DFT results

r²SCAN+rVV10 run on RbSnTe3 (110) surface in P-1, #2 finished: specific surface energy = 0.2 J m-2
r2SCAN meta-GGA run on AgGa5S8 (102) surface in P-4, #81 finished: specific surface energy = 0.5 J m-2
r²SCAN+rVV10 run on HfTeO5 (11-2) surface in C2/c, #15 finished: specific surface energy = 1.1 J m-2
r²SCAN+rVV10 run on Cs2Rb2O in Pbam, (111) surface finished: specific surface energy = 0.1 J m-2
r2SCAN meta-GGA run on cubic Pb2ScTaO6 (210) surface finished: specific surface energy = 1.0 J m-2
r2SCAN meta-GGA run on MnNi6Ge in P4/mmm, (201) surface finished: specific surface energy = 1.9 J m-2
r²SCAN+D4 run on ordered Bi2Te1.5Se1.5 (11-20) surface in R3m, #160 finished: specific surface energy = 0.5 J m-2
r2SCAN meta-GGA run on Sr2CaSn5 (110) surface in Cmcm, #63 finished: specific surface energy = 0.5 J m-2
r2SCAN meta-GGA run on HoScOs in P-62m, (10-10) surface finished: specific surface energy = 1.3 J m-2
r2SCAN meta-GGA run on orthorhombic BeSiN2 in Pna21, (120) surface finished: specific surface energy = 2.5 J m-2
r2SCAN meta-GGA run on Na3Ca2Cl7 in Cmc21, (111) surface (remark: perhaps lowered by a distortion) finished: specific surface energy = 0.3 J m-2
r2SCAN meta-GGA run on Ta3SiN2 (10-11) surface in P6_3/mmc, #194 finished: specific surface energy = 1.5 J m-2